{"compound": "MoS4Ta", "system": "free-standing 2D crystal, uniaxial ΔL/L_0 = +0.5% along the in-plane direction orthogonal to a shortest lattice vector", "method": "PBE+SOC", "work function [eV]": 5.9}
{"compound": "hafnium diselenide (HfSe2)", "system": "free-standing 2D crystal, lattice parameters set to TiSe2 values", "method": "GGA-PBEsol", "work function [eV]": 5.1}
{"compound": "NbMoSe4", "system": "sheet", "method": "r²SCAN", "work function [eV]": 5.6}
{"compound": "CIY", "system": "free-standing 2D crystal, uniaxial ΔL/L_0 = +1.5% along the in-plane direction orthogonal to a shortest lattice vector", "method": "LDA", "work function [eV]": 4.7}